BaAl4 in I4/mmm, Rb substituting for Ba, 1 in 5 / GGA-PBE / DOS near EF (about ±0.4 eV) 0.275 states/eV per atom
WMoGeSi3 in P4mm, tetragonal / WC / DOS near EF (about ±0.4 eV) 0.155 states/eV per atom
HfNi2Si2 in I4/mmm, tetragonal, Ga at the Si position (GaSi), on 1 of 10 sublattice sites / r2SCAN+rVV10 / DOS near EF (about ±0.4 eV) 0.531 states/eV per atom
PtTe2 in P-3m1, Se substituting for Te, 1 in 18 / r2SCAN+D3(BJ) / DOS near EF (about ±0.4 eV) 0.343 states/eV per atom
VS2 in P-3m1 / r2SCAN+rVV10 / DOS near EF (about ±0.4 eV) 0.581 states/eV per atom
WNb3S7Se in P3m1, trigonal, neutral W-on-Nb antisite (WNb) (site 3 of 3), 36-atom supercell / GGA-PBE (remark: doubtful) / DOS near EF (about ±0.4 eV) 0.493 states/eV per atom
Nb6AlSiC4 in P-6m2, neutral Nb vacancy (site 1 of 3), 48-atom cell / r²SCAN / DOS near EF (about ±0.4 eV) 0.353 states/eV per atom
TiMo3C2N2 in P3m1, trigonal / AM05 / DOS near EF (about ±0.4 eV) 0.456 states/eV per atom / spin polarization around the Fermi energy -0.62 % / maximum local spin moment 0.090 μB
K4PCl in R-3m / r²SCAN (remark: doubtful) / DOS near EF (about ±0.4 eV) 0.109 states/eV per atom
NbWSe4 in Pmmn, orthorhombic / r2SCAN+rVV10 / DOS near EF (about ±0.4 eV) 0.427 states/eV per atom
rock-salt NbC in Fm-3m / rSCAN (remark: doubtful) / DOS near EF (about ±0.4 eV) 0.354 states/eV per atom
AgAlSb4O12 in P2/m, Sn substituting for Sb (site 2 of 2), 12.5% Sn / DFT-LDA / DOS near EF (about ±0.4 eV) 0.135 states/eV per atom
Si3C in R3m, As substituting for Si (next to 3 C), 1 in 21 / GGA-PBEsol / DOS near EF (about ±0.4 eV) 0.170 states/eV per atom
HfZrTiN3 in P3m1 / DFT-LDA / DOS near EF (about ±0.4 eV) 0.337 states/eV per atom
CoAg3 in Pm-3m / GGA-PBEsol (remark: not the ground state) / DOS near EF (about ±0.4 eV) 1.183 states/eV per atom / spin polarization around the Fermi energy -75.75 % / maximum local spin moment 1.577 μB / ΔE_mix vs. Fm-3m Ag and Fm-3m Co 379.5 meV per atom
In3Te4 in R-3m, rhombohedral, neutral Te self-interstitial (Te_i), 28-atom supercell / DFT-LDA / DOS near EF (about ±0.4 eV) 0.341 states/eV per atom